Computed values

## the reaction N2H4* → NH2NH* + H* on Rh(111) precovered with 9.9 CO per nm², 1.01 nm² cell
harmonic transition-state theory on optB88-vdW//rev-vdW-DF2 results
remark: the same calculation in rev-vdW-DF2 missed its lab check on clean surfaces' barriers; any barrier to entering the layer is left out
log10 of the unblocked reaction probability per gas-surface encounter at 300 °C (no blocking by the layer): -0.1

## MgZn3Se4 (P-43m), interstitial H, an ordered alloy
DD-RSH-CAM results
remark: a lower state may be missing; this method missed its lab check
(+1/-1) transition level above the valence band: 2.16 eV
(+1/-1) transition level below the conduction band: 1.21 eV

## InN, substitutional Nb impurity at the In site (Nb(In)), chemical potentials referenced to the elemental phases
rev-vdW-DF2 with HSE06 band edges results
remark: an unsure finite-size correction; not checked against measurements
ΔHf (EF = E_VBM + Eg/2): -4.40 eV
preferred defect charge q with the electron chemical potential at mid-gap: 2 e

## amorphous 1:2:1 indium-gallium-zinc oxide, Ga atom (bonded to 4 O; 3.40 Å from the defect) at an O vacancy (charge +2; the missing O was bonded to 1 In and 3 Ga; nearest metals In at 2.0 Å, Ga at 2.3 Å, Ga at 2.3 Å, Ga at 2.6 Å and Ga at 3.4 Å)
HSE06 on r2SCAN geometries results
remark: such values missed their lab check; a learned potential made the glass; includes a lasting rearrangement of the glass
⁷¹Ga QCC (C_Q): 9.5 MHz

## clean Ir(111), band of the antisymmetric N-C stretch of CH3 bonded to N (the highest in wavenumber of 3 such; one mode per cell) at the reacting site after the step Ti(NMe2)4 → Ti(NMe2)3* + NMe2*, 1.0 nm² per periodic cell
DFT-PBEsol results
remark: the product may have lower forms
mean internuclear distance r of the bonds taking part in the stretch: 1.441 Å

## SiHI2 adsorbed on Si-terminated TaSi2(10-12) precovered with 7.9 Br per nm², slab cell with a surface area of 1.53 nm²
rev-vdW-DF2 results
remark: this method missed its lab check on clean surfaces; the surface itself rearranges; the layer has a lower arrangement that the search missed; may include a further rebuilding of the surface
E_f [HI(g)/SiH4(g)/H2(g) reference]: -1.05 eV

## CO adsorbed on Ru/Si-terminated CsCl-type RuSi(110) precovered with 8.2 SiCl per nm², slab cell with a surface area of 0.97 nm²
rev-vdW-DF2 results
remark: the layer rearranges into a lower form than its reference; the search may have missed a lower arrangement of the layer; the layer is metastable
sum of net atomic Bader charges over the adsorbate: -0.22 e
work-function difference between the surface with and without the adsorbate: -0.02 eV
highest harmonic wavenumber of the adsorbate: 1964 cm⁻¹

## 1T-HfS2 (P-3m1), interstitial Mo
hybrid DFT (HSE06) results
remark: a lower state may be missing; a less sure level; may be too deep; less sure for a partly filled d or f shell; this method missed its lab check
(+2/+1) double donor level below the conduction band: 0.18 eV

## α-cristobalite SiO2(101) slab with 4.9 single Si–OH groups per square nanometer of surface, reaction O-H* + Ta(OMe)5 → O-Ta(OMe)4* + MeOH (first ligand exchange), A_cell = 1.63 nm²
r2SCAN+rVV10 results
post-reaction bond distance R(Ta-O) of the newly formed bond: 1.94 Å

## a-Ga-Zn-O (cation ratio Ga:Zn = 2:1), O atom (bonded to 2 Ga and 1 Zn; 3.86 Å from the defect) at interstitial H (charge -1; as a hydroxyl; nearest metals Ga at 2.3 Å, Zn at 2.4 Å, Ga at 2.5 Å, Ga at 2.5 Å and Zn at 2.7 Å)
LAK on r2SCAN geometries results
remark: such values missed their lab check; a learned potential made the glass; metals trap two of the electrons; includes a lasting rearrangement of the glass
oxygen-17 quadrupolar coupling C_Q: 5.12 MHz

## adsorbed SiBr2N(CH3)2 on the Mo–Si-terminated t-MoSi2(110) surface (t = tetragonal)
rev-vdW-DF2 results
remark: some starts fell apart, so it may be short-lived
d_min(Si–Mo), adsorbate Si to surface Mo: 2.50 Å
d_min(Br–Mo), adsorbate Br to surface Mo: 2.75 Å
d(C–H) in the adsorbate: 1.16 Å
maximum C–N bond distance in the adsorbate: 1.46 Å
d(N–Si) in the adsorbate: 1.76 Å
maximum Si–Br bond distance in the adsorbate: 2.63 Å

## antipolar orthorhombic Pbca HfO2 with an yttrium cation fraction of 6.25% and a compensating oxygen-vacancy concentration of 1.56% of O sites, Hf30Y2O63 SQS supercell, one configuration, matched to the polar phase's (001) plane at -2% biaxial strain, own lowest-energy orientation
r2SCAN+rVV10 results
remark: not checked against measurements
ΔE relative to the polar Pca2_1 film: -42.6 meV per formula unit

## zinc-blende InP (F-43m), Mg on In's site next to N on P's site, charge -1, C3v symmetry, local vibrational mode: the 4th highest of 4, 2-fold degenerate, in a phonon gap
DFT (r2SCAN) results
remark: its lab check passed, but had no case like this
harmonic vibrational frequency: 209 cm⁻¹
harmonic frequency with ²⁶Mg replacing ²⁴Mg at the defect's Mg site: 205 cm⁻¹

## adlayer of Me-amd on Al/Cu-terminated η2-CuAl(001) (axes b < c < a), 1.48 nm² cell, Me-amd: N,N'-dimethylacetamidinate
r2SCAN+rVV10//rev-vdW-DF2 results
remark: not checked against measurements; the surface itself rearranges; at best metastable in rev-vdW-DF2; a forced packing, past saturation; may be far too high, as forms that rebuild the surface were set aside
adlayer formation energy per adsorbate at 4.7 nm⁻², from CH4(g), NH3(g) and H2(g): 4.51 eV

## Si, defect pair of a Bi substitutional and C at an interstitial site (Bi(Si)–C(i)), total magnetic moment 0 μB for q = +1 and 1 μB for q = 0, metastable configuration at q = 0
DD-r2SCAN results
remark: such values missed their lab check
E(q = +1, Req of q = 0) − E(q = +1, Req of q = +1): 0.14 eV
Huang–Rhys factor for lattice relaxation after the charge-state change 0 → +1, evaluated in charge state +1: 6.7
energy of the effective phonon mode at charge +1, 1D configuration coordinate for the +1/0 transition: 21 meV
E(q = 0, Req of q = +1) − E(q = 0, Req of q = 0): 0.11 eV
Huang–Rhys factor for lattice relaxation after the charge-state change +1 → 0, evaluated in charge state 0: 4.9
energy of the effective phonon mode at charge 0, 1D configuration coordinate for the +1/0 transition: 23 meV

## amorphous indium tin zinc oxide (In:Sn:Zn = 1:1:1 in atomic ratio) with interstitial hydrogen, sample #6 (150 atoms), Fermi level at the CBM, relative to ½H2
DFT (r2SCAN) results
remark: a learned potential made the glass; not checked against measurements; the trap may ionise in a larger cell
E_form at the most stable site (OH beside 2 trapped e⁻, q = -1): 0.34 eV